Calculations on SrPdZnGa2 in I-4m2 with r²SCAN yield a plasma frequency of 5.43 eV, a rms Fermi velocity of 6.40 ×10⁵ m/s, a resistivity times mean free path of 12.2 ×10⁻¹⁶ Ω m², a lowest plasma frequency of 5.40 eV, a highest plasma frequency of 5.50 eV and a resistivity times mean free path along best axis of 11.6 ×10⁻¹⁶ Ω m².
Calculations on La3CoBi in Pnma with r²SCAN+rVV10 yield a sizes of spin moments (with spin-orbit coupling, Co) of 0.14 μB.